Compound	Space group	Case	Method	Remark	Result
HfO2 (monoclinic, P21/c) with Y at 12.5% of the cation sites, clustered on neighbouring sites, and charge-balancing vacancies at 3.12% of the O sites	-	σ = 0, Hf28Y4O62 supercell	PBEsol	not checked against measurements	energy above the polar orthorhombic phase (Pca2_1) -42.3 meV per formula unit
regular Si-Si bond near the SiO2/relaxed Si0.25Ge0.75(001) interface	-	distance from interface 2 into the Si0.25Ge0.75: 0.7 Å	HSE06	one site in one model; shallow levels aren't counted	stable charge state across the Si0.25Ge0.75 band gap 0.00 e
gas-phase dissociation MoO(NMe2)2⁺ → MoO(NMe2) + NMe2⁺ (rearranged)	-	-	ωB97M-V//ωB97X-D3(BJ)	not checked against measurements	ΔE_diss(0 K) 2.69 eV
pyridine adsorbed on bare TiC(100)	-	coverage 0.82 per nm², intact	r2SCAN+rVV10	-	adsorption-induced deformation energy of the surface 0.10 eV; energy cost of distorting the adsorbate from its free geometry to its adsorbed geometry 0.01 eV; interaction energy between the distorted adsorbate and distorted surface -1.16 eV; nonlocal vdW term of the adsorption energy -0.31 eV
molybdenum phosphide (MoP)	P-6m2	dissolved Re, rich limits from the elemental reference phases or the onset of spontaneous vacancy formation, neglecting secondary compound phases	optB86b-vdW on r2SCAN geometries	the same calculation in r2SCAN missed its lab check	equilibrium activation energy Q for diffusion via Mo vacancies in the Mo-rich limit, measured from its lowest-energy site 6.07 eV; P-rich equilibrium activation enthalpy of diffusion via V_Mo, with its most stable site as the zero of energy 4.69 eV
one Pd atom on free-standing monolayer 1H-MoS2 with one S vacancy in the upper face, at 6% biaxial tension	-	where it lands from below	r2SCAN+rVV10	this method missed its lab check	height above the mid-plane of the sheet -2.18 Å
reaction RuCp2* → Ru(cyclo[CCHCHCHCH])(Cp)* + H* on Al-terminated RuAl(100) precovered with 22.3 Ru per nm²	-	simulation cell of 1.61 nm² in the surface plane	rev-vdW-DF2	the program warned about an electronic state; the search may have missed a lower arrangement of the layer	ν‡ (magnitude of the imaginary frequency, fixed slab) 993 1/cm
SiMe3Cl adsorbed on diamond(111), with one H on each top C atom	-	coverage 1.14 × 10¹⁴ cm⁻², molecular state	rev-vdW-DF2//r2SCAN+rVV10	not checked against measurements	ΔE_ads (negative means binding) -0.31 eV
amorphous 10:1:1 indium-gallium-zinc oxide	-	O atom (neighbours In at 2.15 Å (which has 5 O), In at 2.15 Å (5 O), In at 2.16 Å (5 O), In at 2.26 Å (6 O)), melt-quench model no. 5, without defects	LAK ΔSCF on r2SCAN geometries	not checked against measurements; a learned potential made the glass	EB(O 1s) − ⟨EB(O 1s, defect-free film)⟩ 0.26 eV
polar orthorhombic (Pca21) HfO2 with Mg on 6.25% of the cation sites and Nb on 12.5% of the cation sites	-	zero pressure, single Hf26Nb4Mg2O64 SQS realization, lowest switching path found with all atoms free to move independently, 32 f.u.	HSE06 on r2SCAN+rVV10 geometries	-	computed bandgap (at the transition state) 4.4 eV
adsorbate-free β-Ga2O3(010)	-	reaction Ga(OiPr)3* + 3 H* (on O) → Ga vacancy holding 3 H + Ga(OiPr)3(g) at a top Ga atom (originally bonded to 3 O), lateral cell area of 1.37 nm²	ωB97M-V//r2SCAN+rVV10	not checked against measurements; the surface is metastable, as it has a lower form	E_des of the etch product 5.05 eV
β-Si3N4(0001) with 6.0 NH2 and 6.0 NH per nm²	-	band of the Mo-N stretch of N bonded to C and Mo (mixed with the C-N stretch of N bonded to C and Mo; bend of NH bonded to Mo and Si; one mode per cell) at the reacting site after the step N-H* + Mo(NtBu)2(NMe2)2 → N-Mo(NtBu)2(NMe2)* + HNMe2, 1.5 nm² cell	PBEsol	such values missed their lab check in r2SCAN+rVV10; the product may have lower forms	harmonic normal-mode frequency 1088 1/cm
isolated (10-10)-oriented La2O3 film with 5 cation layers, taken from the hexagonal P-3m1 structure	-	indexing cell: 3.9 × 3.9 × 6.1 Å, adsorbates: none	HSE06 on r2SCAN+rVV10 geometries	not checked against measurements	surface energy γ (mean of both faces) 1.3 J m-2; ΔE vs. bulk hexagonal (P-3m1) 397.9 meV per cation; absolute value of the vacuum-level discontinuity across the film 0.03 eV
initially bare Cu(111), then modified (added I: 1.5 per nm²)	-	recoil ejection of CuI from the surface, kick along the outward normal to the group CuI as a whole with ligands that it shared with its neighbours, which has 9 Cu-Cu and 2 I-Cu bonds to the surface and whose Cu lies 2.22 Å below the highest atom, 0.66 nm² cell at 0 K, one trajectory after a recoil of 5.343 eV	r2SCAN molecular dynamics	-	ΔE_pot(t = 248.76 fs) 4.25 eV; ΔE_pot(t = 337.05 fs) 4.38 eV
amorphous indium-gallium oxide (1:2 In:Ga)	-	Ga atom (bonded to 4 O; 2.83 Å from the defect) at interstitial H (charge +1; as a hydroxyl; nearest metals Ga at 2.2 Å, Ga at 2.4 Å, Ga at 2.7 Å, Ga at 2.7 Å and Ga at 2.8 Å)	LAK on r2SCAN geometries	such values missed their lab check; a learned potential made the glass; includes a lasting rearrangement of the glass	C_Q(⁷¹Ga) 19.5 MHz
ScCl3 surface species on ScSi(010) with Sc and Si in the topmost layer (axis lengths c < a < b)	-	-	detailed balance with unit sticking on rev-vdW-DF2	this method missed its lab check on binding energies	log10 of the rate constant for desorption in s⁻¹ at 200 °C -24.1; log10 of the rate constant for desorption in s⁻¹ at 300 °C -16.9; log10 of the rate constant for desorption in s⁻¹ at 400 °C -11.8
Ti2CN	I41/amd	interstitial V, an ordered alloy	PBEsol on r2SCAN geometries	not checked against measurements	solution energy of V relative to bulk V 7.25 eV
H3PO4-facilitated splitting of the Si–N linkage of Si(NH2)3-NHSiH3 (a molecular model of silicon nitride) by water in aqueous media	-	3 additional explicit water molecules, 1 M etchant, associative mechanism	LC-ωPBE-D3(BJ)/SMD//B3LYP-D4	this method missed its lab check; in ωB97M-V/SMD it lies below a neighboring minimum, so is no barrier from that side	ΔG‡ for H transfer via TS3 measured from the separated reactants at 25 °C -55.2 kJ/mol
amorphous indium-gallium oxide (1:1 In:Ga)	-	O atom (bonded to 2 In and 1 Ga; 2.69 Å from the defect) at interstitial H (charge -1; as H on metal; nearest metals In at 1.8 Å, In at 2.2 Å, In at 2.5 Å, Ga at 3.0 Å and Ga at 3.2 Å)	r²SCAN	such values missed their lab check; a learned potential made the glass; usually not the lowest form at this charge	¹⁷O quadrupolar coupling constant C_Q -3.17 MHz; electric-field-gradient (EFG) asymmetry η 0.88
Ta at the coincidence interface of Ir(111) with Si-terminated 3C-SiC(111)	-	one solute atom per 0.77 nm², matched at 4:3 surface cells, rotated by 30°, SiC strained by 1.9% and 1.9%	r²SCAN	this method missed its lab check; an idealized interface, with no sites tried inside the SiC; the conductor would break within itself first; includes a transfer of charge that parted faces wouldn't have	Rice-Wang change in work of separation per solute atom, solute on the SiC fracture surface (negative if embrittling) 4.00 eV; ΔW_sep/A, solute on the SiC fracture surface 0.83 J m-2
W(NtBu)2(NMe2)2 adsorbed on bare GaAs(110)	-	coverage 0.55 × 10¹⁴ cm⁻², molecular state	RPBE-D3//r2SCAN+rVV10	the same calculation in r2SCAN+rVV10 missed its lab check	ΔE_ads (negative means binding) -1.17 eV
otherwise Cl-passivated Si(001)-(2 × 1) surface	-	reaction GeH3SiH3(g) → GeH3* + SiH3* (dissociative adsorption) at the two atoms of one dimer (bare Si and bare Si), periodic cell with a 2.36 nm² cross section	transition-state theory on rev-vdW-DF2//r2SCAN+rVV10	r2SCAN+rVV10 missed its lab check on barriers; a lower path may exist	log10 of the number of barrier crossings per second per free site from the gas at 1 Torr and 400 °C 0.6; log10 of the number of barrier crossings per second per free site from the gas at 1 Torr and 600 °C 0.9; log10 of the number of barrier crossings per second per free site from the gas at 1 Torr and 800 °C 1.2; log10 of the number of barrier crossings per second per free site from the gas at 1 Torr and 1000 °C 1.4; log10(kf/s⁻¹) at 400 °C starting from the adsorbed pre-reaction complex 6.2; log10(kf/s⁻¹) at 600 °C starting from the adsorbed pre-reaction complex 7.7
ordered Hf0.5Zr0.5O2	Pc	Ta_Hf-Y_Zr complex, polar o-phase, (001) planes stacked Hf/Zr/Hf/Zr, q = 0	r²SCAN	-	O Bader charge (one atom, 0.9 Å from the defect center) -1.28 e; q_Bader(O) for one atom 2.1 Å from the defect center (lower of 2 distinct values at this distance) -1.32 e; q_Bader(O) for one atom 2.1 Å from the defect center (higher of 2 distinct values at this distance) -1.26 e; O Bader charge (one atom, 2.6 Å from the defect center) -1.31 e; O Bader charge (one atom, 2.7 Å from the defect center) -1.30 e; O Bader charge (one atom, 2.8 Å from the defect center) -1.34 e
reaction Hf(CpH)Cl* → HfCl* + CpH* on Hf/N-terminated HfN(100)	-	-	harmonic transition-state theory on r2SCAN+rVV10//rev-vdW-DF2	the same calculation in rev-vdW-DF2 missed its lab check on barriers; DFT didn't follow the whole path	log10(kf/s⁻¹) at 200 °C -2.9; log10(kf/s⁻¹) at 300 °C -0.2; log10(kf/s⁻¹) at 400 °C 1.7; base-10 logarithm of the per-site reverse rate constant in s⁻¹ at 300 °C and unit coverages 7.3
amorphous In2O3	-	O atom (bonded to 4 In; 3.88 Å from the defect) at interstitial H (charge -1; as a hydroxyl; nearest metals In at 2.6 Å, In at 2.7 Å, In at 2.7 Å, In at 2.9 Å and In at 3.5 Å)	r²SCAN	not checked against measurements; a learned potential made the glass; it may ionize in a larger cell; metals trap two of the electrons, and in HSE06 such forms are almost never as stable as charge +1; includes a lasting rearrangement of the glass; without the cell's charged background, about 0.2 eV higher per unit of positive charge; with the core hole its sign may differ	initial-state O 1s core-level binding energy shift relative to the O average in the defect-free film 0.83 eV; ΔEB(O 1s, initial state) with respect to the same site in the defect-free cell 0.01 eV
amorphous In-Ga-Zn oxide (In:Ga:Zn = 1:4:1)	-	O atom (bonded to 2 Ga and 1 Zn; 3.15 Å from the defect) at an O vacancy with one H 2.5 Å away (charge +1; as H on metal; the missing O was bonded to 3 Ga; the metals nearest to the vacant site are Ga at 1.8 Å, Ga at 2.2 Å, Ga at 2.3 Å, Zn at 2.8 Å and Ga at 3.1 Å)	LAK on r2SCAN geometries	such values missed their lab check; a learned potential made the glass	¹⁷O quadrupolar coupling constant C_Q 4.65 MHz
the transition state of the gas-phase protolysis BBr3 + (CH3)2NNH2 → BBr2NHN(CH3)2 + HBr	-	singlet path	ωB97X-D3(BJ)	-	r_H–Br (forming bond) 1.84 Å; MBO(H···Br) for the bond being formed 0.48
amorphous In-Ga-Zn oxide (In:Ga:Zn = 2:1:2)	-	11 O atoms (those within 4 Å of the defect) at interstitial H (charge -1; as H on metal; nearest metals Ga at 1.7 Å, In at 1.8 Å, Zn at 3.0 Å, In at 3.0 Å and Zn at 3.1 Å)	r²SCAN	not checked against measurements; a learned potential made the glass; usually not the lowest form at this charge; includes a lasting rearrangement of the glass; without the cell's charged background, about 0.2 eV higher per unit of positive charge	mean O 1s binding energy shift in the initial-state approximation, relative to the same atoms without the defect -0.05 eV
the reaction HCOOH* → HCOO* + H* on Ru(0001) precovered with 2.9 tmm per nm²	-	1.02 nm² cell, tmm: trimethylenemethane	optB88-vdW//rev-vdW-DF2	the same calculation in rev-vdW-DF2 missed its lab check on clean surfaces' barriers; the barrier may be too high, as the path starts above the reactants' lowest state	forward barrier Ea,fwd, referenced to the adsorbed reactant 0.45 eV; Ea of the reverse step, with the products adsorbed apart as the reference 1.40 eV; transition-state destabilization relative to the clean surface, both energies referenced to the gas (positive = less stable) 0.50 eV
wurtzite ZnO with 25% Be on the cation sublattice	-	(0001) film under -1% biaxial strain, one quasirandom Zn36Be12O48 supercell, lowest of the unconstrained polarization-reversal paths found, 48 f.u. reversed	r2SCAN+rVV10	-	average volume per cation in the transition-state structure 21.10 Å^3; axial ratio c/a at the transition state 1.704; computed bandgap (at the transition state) 2.1 eV
the gas-phase dissociative electron attachment e⁻ + SiCl(OMe)3 → SiCl(OMe)2⁻ + OCH3	-	-	CCSD(T)//ωB97X-D3(BJ)	not checked against measurements	thermodynamic threshold (T = 0 K) 3.29 eV
trimolybdenum silicide (Mo3Si)	Pm-3n	Ga_i migration	r²SCAN	not checked against measurements	activation energy for migration in three dimensions 1.22 eV; formation energy of the highest transition state for Ga migration, referenced to bulk Ga 7.46 eV